DFT results

Calculations on W7Ta(101) surface in P4/mmm with r2SCAN yield a surface energy γ of 3.86 J m-2.
Calculations on Cd2SiTe4(100) surface in I-4 with r2SCAN+rVV10 yield a surface energy γ of 0.56 J m-2.
With r2SCAN, we obtain for GaMg2SbN4(010) surface in Pc a surface energy γ of 1.42 J m-2.
With r2SCAN, we obtain for zircon-type VYO4(100) surface a surface energy γ of 0.64 J m-2.
Calculations on the (013) surface of TiSBr in Pmmn with r2SCAN+rVV10 yield a surface energy γ of 0.27 J m-2.
With r2SCAN, we obtain for double perovskite CaBa2TeO6(111) surface a surface energy γ of 1.22 J m-2.
Calculations on the (111) surface of NaHgF3 in Pnma with r2SCAN+rVV10 (remark: perhaps lowered by a distortion) yield a surface energy γ of 0.49 J m-2.
Calculations on SnCdP2 chalcopyrite(110) surface with r2SCAN+rVV10 yield a surface energy γ of 0.83 J m-2.